{"formula": "AuRh2Te4", "sg": "C2/m", "xc": "DFT-r2SCAN", "maximum ρλ over the transport axes [×10⁻¹⁶ Ω m²]": 54.6}
{"formula": "Pt9In2Al", "sg": "P4/mmm", "xc": "DFT-r2SCAN", "maximum ρλ over the transport axes [×10⁻¹⁶ Ω m²]": 16.1}
{"formula": "CaYRh4Sn2", "sg": "P-6m2", "xc": "DFT-r2SCAN", "maximum ρλ over the transport axes [×10⁻¹⁶ Ω m²]": 38.7}
{"formula": "TiPd9Al2", "sg": "P4/mmm", "xc": "DFT-r2SCAN", "maximum ρλ over the transport axes [×10⁻¹⁶ Ω m²]": 20.7}
{"formula": "Ba8AuZn2", "sg": "#12", "xc": "DFT-r2SCAN", "maximum ρλ over the transport axes [×10⁻¹⁶ Ω m²]": 53.7, "transport spin polarization [%]": -7}
{"formula": "MnNi4Ga", "sg": "#12", "xc": "DFT-r2SCAN", "maximum ρλ over the transport axes [×10⁻¹⁶ Ω m²]": 24.3}
{"formula": "Ba2Pd4ZnAs3", "sg": "P-4m2", "xc": "DFT-r2SCAN", "maximum ρλ over the transport axes [×10⁻¹⁶ Ω m²]": 53.4}
{"formula": "TaZn2Al", "sg": "#123", "xc": "DFT-r2SCAN", "maximum ρλ over the transport axes [×10⁻¹⁶ Ω m²]": 17.1}